DFT results

When BAl4Sb3As2 (R3m, no. 160) is calculated with r2SCAN+SOC, the density of states within about 0.2 eV of the Fermi level is 0.040 states/eV per atom. We ran PBEsol on AlBP2 (P-4m2, no. 115) (remark: without LO-TO splitting) and found that its highest zone-center phonon is 667 cm⁻¹. When TaAg2Ga3 (P4mm, no. 99) (cell parameters taken from TaAg2Al3) is calculated with AM05+SOC, the calculated band gap is 0.00 eV. When Ba2CaGeTe4 (P2/m, no. 10) (cell parameters taken from Ba2CaSnTe4) is calculated with r²SCAN, the lowest optical phonon at the zone centre (negative if imaginary) is -73.85 cm⁻¹, the mean electronic relative permittivity is 7.814 and the long-wavelength refractive index (mean over directions) is 2.795.